the reaction CH3OH* → CH3* + OH* on Mo(110) precovered with 2.7 CH2CHCH2 per nm² (1.12 nm² cell) was studied in harmonic transition-state theory on RPBE//rev-vdW-DF2 (remark: any barrier to entering the layer is left out; only an estimate, as no saddle converged), where its log10(s_r) at 300 °C, with s_r the reactive sticking coefficient without blocking by the layer equals -9.7.

the reaction Ru(hfac)2(CO)2* → Ru(hfac)2(CO)* + CO* on Ru(0001) precovered with 0.6 hfac per nm² (1.59 nm² cell, hfac: hexafluoroacetylacetonate) was studied in harmonic transition-state theory on RPBE//rev-vdW-DF2 (remark: any barrier to entering the layer is left out; may be too fast, as any rise to the separated fragments isn't counted), where its log10(s_r) at 300 °C, with s_r the reactive sticking coefficient without blocking by the layer equals -22.5.

Within harmonic transition-state theory on optB88-vdW//rev-vdW-DF2, the surface reaction CH₃OH(ads) → CH₃O(ads) + H(ads) on Ir(111) precovered with 1.9 ethylcyclopentadienyl groups per nm² (periodic surface cell of 1.61 square nanometres) (remark: the same calculation in rev-vdW-DF2 missed its lab check on clean surfaces' barriers; any barrier to entering the layer is left out) is found to have a log10(s_r) at 300 °C, with s_r the reactive sticking coefficient without blocking by the layer of -3.1.

the elementary step N₂O* → N₂* + O* on O-covered Rh(111) with 9.9 preadsorbed O atoms per nm² (periodic surface cell of 1.01 square nanometres) was studied in harmonic transition-state theory on RPBE//rev-vdW-DF2 (remark: the barrier may be far too high, as the path may not begin at the reactant's lowest pose; the layer rearranges into a higher form than its reference, and a lower one may exist; the search may have missed a lower arrangement of the layer), where its log10(s_r) at 300 °C, with s_r the reactive sticking coefficient without blocking by the layer equals -18.7.